Computed values

4H-SiC in P63mc, Sb on Si's site, 4H polytype, hexagonal (h) Si site, charge +1, no free-carrier scattering, 1e20 defects/cm³, averaged over directions
functional: PBEsol (partly with r²SCAN force constants) + T-matrix and Boltzmann transport
remark: the same calculation in r2SCAN missed its lab check on dopants that give free carriers; the defect's scattering is probably a little low; from a small supercell, whose images affect the defect strongly
κ<sub>lat</sub> at 300 K with the defect modeled as a pure force-constant perturbation: 357 W/(m·K)